- RuO2 (ruthenium oxide) (P4_2/mnm, no. 136), H interstitial, lowest-energy site, H coordinated by 1 O, relative to gas-phase H2: r2SCAN+rVV10 on rescaled r2SCAN geometries (remark: not checked against measurements; run without spin, though r2SCAN would give the crystal moments) solution energy (without zero-point energy) -0.27 eV, solution energy (with zero-point energy from r2SCAN) -0.08 eV
- isolated system of one neutral rubidium atom and one neutral zirconium atom, for the lowest-energy unrestricted determinant found: scalar-relativistic r2SCAN expectation value of S² (0.7 Å apart) 3.76, expectation value of S² (0.8 Å apart) 3.76, expectation value of S² (0.9 Å apart) 3.76, expectation value of S² (1 Å apart) 3.76, expectation value of S² (1.1 Å apart) 0.76, expectation value of S² (1.2 Å apart) 0.75